Computed values

crystal & space group & method & remark & top optical phonon [cm-1] \\
\hline
LaCoAl5 & P4/mmm & HSE06 & without LO-TO splitting & 387 \\